First-principles data

Ca2Ni3AlSi4 [P-4m2]
functional: DFT-r2SCAN
mean atoms-in-molecules (AIM) charge on Ca: 1.36 e
mean atoms-in-molecules (AIM) charge on Ni: -0.77 e
mean atoms-in-molecules (AIM) charge on Al: 1.84 e
mean atoms-in-molecules (AIM) charge on Si: -0.56 e

monoclinic ordered PdGe0.75Si0.25 [Pm]
functional: DFT-r2SCAN
mean atoms-in-molecules (AIM) charge on Pd: -0.43 e
mean atoms-in-molecules (AIM) charge on Ge: 0.35 e
mean atoms-in-molecules (AIM) charge on Si: 0.64 e

monoclinic EuYF5 [C2/c]
functional: DFT-r2SCAN
mean atoms-in-molecules (AIM) charge on Eu: 1.73 e
mean atoms-in-molecules (AIM) charge on Y: 2.39 e
mean atoms-in-molecules (AIM) charge on F: -0.82 e

orthorhombic EuCrO3
functional: r2SCAN+U
mean atoms-in-molecules (AIM) charge on Eu: 2.03 e
mean atoms-in-molecules (AIM) charge on Cr: 1.89 e
mean atoms-in-molecules (AIM) charge on O: -1.30 e

cubic LaCu3Pd4O12 [Im-3]
functional: r2SCAN+U
mean atoms-in-molecules (AIM) charge on La: 2.18 e
mean atoms-in-molecules (AIM) charge on Cu: 1.23 e
mean atoms-in-molecules (AIM) charge on Pd: 1.44 e
mean atoms-in-molecules (AIM) charge on O: -0.97 e

orthorhombic Rh2In [Pnma]
functional: DFT-r2SCAN
mean atoms-in-molecules (AIM) charge on Rh: -0.37 e
mean atoms-in-molecules (AIM) charge on In: 0.74 e

tetragonal Y4Mg3Fe [P4/mmm]
functional: DFT-r2SCAN
mean atoms-in-molecules (AIM) charge on Y: 1.08 e
mean atoms-in-molecules (AIM) charge on Mg: -0.78 e
mean atoms-in-molecules (AIM) charge on Fe: -1.99 e

trigonal trimagnesium diarsenide
functional: DFT-r2SCAN
mean atoms-in-molecules (AIM) charge on Mg: 1.62 e
mean atoms-in-molecules (AIM) charge on As: -2.43 e

tetragonal Ti3Nb2In [P4/mmm]
functional: DFT-r2SCAN
mean atoms-in-molecules (AIM) charge on Ti: 0.80 e
mean atoms-in-molecules (AIM) charge on Nb: -0.73 e
mean atoms-in-molecules (AIM) charge on In: -0.94 e

Y3TiO5(OH)3 [P21/m]
functional: DFT-r2SCAN
mean atoms-in-molecules (AIM) charge on Y: 2.27 e
mean atoms-in-molecules (AIM) charge on Ti: 2.25 e
mean atoms-in-molecules (AIM) charge on O: -1.35 e
mean atoms-in-molecules (AIM) charge on H: 0.58 e

monoclinic In4Sn [C2/m]
functional: DFT-r2SCAN
mean atoms-in-molecules (AIM) charge on In: 0.04 e
mean atoms-in-molecules (AIM) charge on Sn: -0.16 e

La2CoC [Immm]
functional: r2SCAN+rVV10
mean atoms-in-molecules (AIM) charge on La: 0.98 e
mean atoms-in-molecules (AIM) charge on Co: -0.41 e
mean atoms-in-molecules (AIM) charge on C: -1.55 e

cubic PmPo [Fm-3m]
functional: r2SCAN+rVV10
mean atoms-in-molecules (AIM) charge on Pm: 1.43 e
mean atoms-in-molecules (AIM) charge on Po: -1.43 e

FrHfCl14 [P1]
functional: r2SCAN+rVV10
mean atoms-in-molecules (AIM) charge on Fr: 0.91 e
mean atoms-in-molecules (AIM) charge on Hf: 2.49 e
mean atoms-in-molecules (AIM) charge on Cl: -0.24 e

Ta3W2Mo3 [Pmmm]
functional: DFT-r2SCAN
mean atoms-in-molecules (AIM) charge on Ta: 0.64 e
mean atoms-in-molecules (AIM) charge on W: -0.64 e
mean atoms-in-molecules (AIM) charge on Mo: -0.22 e

hexagonal Eu2PdSi3 [P6/mmm]
functional: DFT-r2SCAN
mean atoms-in-molecules (AIM) charge on Eu: 1.38 e
mean atoms-in-molecules (AIM) charge on Pd: -1.07 e
mean atoms-in-molecules (AIM) charge on Si: -0.56 e

monoclinic Rb2TlGaBr4 [P2/m]
functional: r2SCAN+rVV10
mean atoms-in-molecules (AIM) charge on Rb: 0.83 e
mean atoms-in-molecules (AIM) charge on Tl: 0.67 e
mean atoms-in-molecules (AIM) charge on Ga: 0.68 e
mean atoms-in-molecules (AIM) charge on Br: -0.75 e

KMo2O2Cl6 [C2/m]
functional: r2SCAN+U+rVV10
mean atoms-in-molecules (AIM) charge on K: 0.86 e
mean atoms-in-molecules (AIM) charge on Mo: 2.27 e
mean atoms-in-molecules (AIM) charge on O: -1.01 e
mean atoms-in-molecules (AIM) charge on Cl: -0.56 e

orthorhombic NiRhPtGe [Fmmm]
functional: DFT-r2SCAN
mean atoms-in-molecules (AIM) charge on Ni: 0.22 e
mean atoms-in-molecules (AIM) charge on Rh: -0.19 e
mean atoms-in-molecules (AIM) charge on Pt: -0.63 e
mean atoms-in-molecules (AIM) charge on Ge: 0.59 e

trigonal RbPdCr2O8 [P-3]
functional: DFT-r2SCAN
mean atoms-in-molecules (AIM) charge on Rb: 0.91 e
mean atoms-in-molecules (AIM) charge on Pd: 1.51 e
mean atoms-in-molecules (AIM) charge on Cr: 2.17 e
mean atoms-in-molecules (AIM) charge on O: -0.85 e

orthorhombic Pt5Zn2Sn [Pbam]
functional: DFT-r2SCAN
mean atoms-in-molecules (AIM) charge on Pt: -0.51 e
mean atoms-in-molecules (AIM) charge on Zn: 0.75 e
mean atoms-in-molecules (AIM) charge on Sn: 1.05 e

orthorhombic BaAgPuS3 [Cmcm]
functional: r2SCAN+rVV10
mean atoms-in-molecules (AIM) charge on Ag: 0.23 e
mean atoms-in-molecules (AIM) charge on Ba: 1.50 e
mean atoms-in-molecules (AIM) charge on Pu: 1.78 e
mean atoms-in-molecules (AIM) charge on S: -1.17 e

triclinic CuC2NH2Br [P-1]
functional: r2SCAN+rVV10
mean atoms-in-molecules (AIM) charge on Cu: 0.57 e
mean atoms-in-molecules (AIM) charge on C: 0.53 e
mean atoms-in-molecules (AIM) charge on N: -1.30 e
mean atoms-in-molecules (AIM) charge on H: 0.11 e
mean atoms-in-molecules (AIM) charge on Br: -0.56 e

MgGeTeO6 [P-31c]
functional: DFT-r2SCAN
mean atoms-in-molecules (AIM) charge on Mg: 1.79 e
mean atoms-in-molecules (AIM) charge on Ge: 2.54 e
mean atoms-in-molecules (AIM) charge on Te: 3.45 e
mean atoms-in-molecules (AIM) charge on O: -1.30 e

tetragonal SrPtCuSb2 [P4/nmm]
functional: DFT-r2SCAN
mean atoms-in-molecules (AIM) charge on Sr: 1.45 e
mean atoms-in-molecules (AIM) charge on Pt: -1.20 e
mean atoms-in-molecules (AIM) charge on Cu: -0.09 e
mean atoms-in-molecules (AIM) charge on Sb: -0.08 e

monoclinic Cs4ThMo4O16 [P2/c]
functional: DFT-r2SCAN
mean atoms-in-molecules (AIM) charge on Cs: 0.90 e
mean atoms-in-molecules (AIM) charge on Th: 2.93 e
mean atoms-in-molecules (AIM) charge on Mo: 2.70 e
mean atoms-in-molecules (AIM) charge on O: -1.08 e

orthorhombic Mg6IrCu5 [Cmmm]
functional: DFT-r2SCAN
mean atoms-in-molecules (AIM) charge on Mg: 1.57 e
mean atoms-in-molecules (AIM) charge on Ir: -2.69 e
mean atoms-in-molecules (AIM) charge on Cu: -1.34 e

tetragonal LiSrWF8 [I-4]
functional: r2SCAN+U
mean atoms-in-molecules (AIM) charge on Li: 0.92 e
mean atoms-in-molecules (AIM) charge on Sr: 1.75 e
mean atoms-in-molecules (AIM) charge on W: 3.20 e
mean atoms-in-molecules (AIM) charge on F: -0.73 e

CsUCl4 [C2/c]
functional: r2SCAN+U
mean atoms-in-molecules (AIM) charge on Cs: 0.90 e
mean atoms-in-molecules (AIM) charge on U: 2.06 e
mean atoms-in-molecules (AIM) charge on Cl: -0.74 e

orthorhombic CaAg2GeSe4 [I222]
functional: r2SCAN+rVV10
mean atoms-in-molecules (AIM) charge on Ag: 0.31 e
mean atoms-in-molecules (AIM) charge on Ca: 1.56 e
mean atoms-in-molecules (AIM) charge on Ge: 1.02 e
mean atoms-in-molecules (AIM) charge on Se: -0.80 e

monoclinic zinc(II) oxalate (ZnC2O4) [P21/c]
functional: DFT-r2SCAN
mean atoms-in-molecules (AIM) charge on Zn: 1.43 e
mean atoms-in-molecules (AIM) charge on C: 1.78 e
mean atoms-in-molecules (AIM) charge on O: -1.25 e

monoclinic KCaSbS4 [P21/m]
functional: r2SCAN+rVV10
mean atoms-in-molecules (AIM) charge on K: 0.85 e
mean atoms-in-molecules (AIM) charge on Ca: 1.56 e
mean atoms-in-molecules (AIM) charge on Sb: 1.64 e
mean atoms-in-molecules (AIM) charge on S: -1.01 e